First-principles data

crystal & symmetry & case & theory & remark & result \\
\hline
InGaAlP3 & C2221, no. 20 & at the lattice parameters of InGaAlAs3 & DFT-LDA & - & theoretical minimum direct band gap 0.740 eV \\
Ca6MgCd3Al2 & I4mm, no. 107 & - & PET-MAD-S 1.6 (machine-learned potential) & - & bulk modulus B0 33 GPa \\
Mg3ZnZr4Rh4 & I4mm, no. 107 & - & DFT-LDA & doubtful: it includes the strain energy of another functional's geometry & formation energy referenced to the P4/nmm phases of MgZrRh and ZnZrRh -0.681 meV/atom \\
In3GaAl2Sb6 & P3m1 & - & HSE & - & theoretical band-gap energy 0.4 eV \\
La2Sc2Sn2N & I4/mmm & on the lattice of La2Sc2Ge2N & HSE & - & N(E) within ~0.2 eV of EF 0.528 states/eV per atom \\
Na2CaCd2Te4 & C2/m, no. 12 & - & GGA-PBEsol & - & formation enthalpy -0.8 eV per atom \\
LaYFe2Ge2Si4 & Amm2 & - & GAM & - & cell volume per atom 16 Å^3/atom \\
NbPd2 & Immm & - & PET-MAD-S 1.6 (machine-learned potential) & - & lowest zone-center optical phonon frequency (negative if imaginary) 135.2 cm^-1 \\